Calculated properties

CaBiO4CF (space group Pca2_1) by DFT (r2SCAN) => magnetic moment 0.0 μB/atom
CaSiN2 (calcium silicon nitride) (space group I-42d), neutral nitrogen-site vacancy (V_N) by DFT (r2SCAN) => change of the net moment by a vacancy 1 μB
La6AgSb5 (lanthanum silver antimonide) (space group C2/m) by DFT (r2SCAN) => magnetic moment 0.0 μB/atom
Ta2Fe3Si (tantalum iron silicide) (space group P6_3/mmc) by DFT (r2SCAN) => magnetic moment 0.0 μB/atom
VAg2RbSe3S (space group P1) by G0W0 from r²SCAN (with r²SCAN's spin-orbit coupling added) => calculated least direct gap by G0W0 with spin-orbit coupling 2.02 eV, calculated excess of the least direct gap over the band gap by G0W0 with spin-orbit coupling 0.25 eV
BaSrTe2O6 (100) surface (space group P2_1) by r²SCAN+rVV10 => semilocal ionisation energy 5.73 eV, semilocal electron affinity 1.63 eV
intermetallic AcZr35 (space group P-6m2) by DFT (r2SCAN) => shear modulus 36 GPa, Young's modulus 95 GPa
Mo7TaGdCa8Sr7Ba8O48 (space group P1) by DFT (r2SCAN) => calculated band gap 2.5 eV
intermetallic KPt2AgAu2 (space group Cmmm) by DFT (r2SCAN) => volume 21 Å³/atom
Co3B (tricobalt boride) (space group I4/mcm), (112) face by DFT (r2SCAN) => surface energy 2.5 J/m2
orthorhombic LaInO3 (space group Pnma), (121) surface by DFT (r2SCAN) => ionization potential 6.0 eV
Zn2Sn5P8 (zinc tin phosphide) (space group P-42m) by DFT (r2SCAN) => density 4.50 g/cm³, energy above competing phases 42 meV/atom, cohesive energy 3.22 eV/atom
Zr2Ge (zirconium germanide) (space group I4/mcm), (101) face by DFT (r2SCAN) => surface energy 2.0 J/m2
Fe2NiPt2Al (space group P2/m), (20-1) surface by DFT (r2SCAN) => surface energy 1.8 J/m2
ZnTiN2 (zinc titanium nitride) (space group Pm) by hybrid DFT (HSE06) => calculated band gap 2.6 eV
κ-Ga2O3 (space group Pna21) by hybrid DFT (HSE06) => calculated least direct gap 4.28 eV, calculated band gap with spin-orbit coupling 4.28 eV [lab value: smallest direct gap = 5.0 eV (ε (κ)), band gap = 4.9 eV (κ)]
half-Heusler SnPtU by r²SCAN+rVV10 => magnetic moment 0.0 μB/atom
NaPaO3 (space group R-3) by DFT (r2SCAN) => magnetic moment 0.0 μB/atom
Ac2GaVO6 (actinium gallium vanadium oxide) (space group I4/m) by hybrid DFT (HSE06) => magnetic moment 0.0 μB/atom
OsSc2ThBaGeN (space group P4/nmm) by DFT (r2SCAN) => magnetic moment 0.0 μB/atom
intermetallic Pd2AuTl (111) surface (space group P4/mmm), slab: large by DFT (r2SCAN) => adsorption energy of H by r2SCAN -0.50 eV, adsorption energy of S by r2SCAN -0.75 eV, adsorption energy of H less that of S by r2SCAN 0.25 eV
RbHf6N7 (rubidium hafnium nitride) (space group R3m) by DFT (r2SCAN) => magnetic moment 0.0 μB/atom
BiSbSe2S2 (space group Cmc2_1) by hybrid DFT (HSE06) => calculated band gap 1.3 eV
CdLiNaSiSe4 (space group Pc) by HSE06+D3 => formation energy -0.9 eV/atom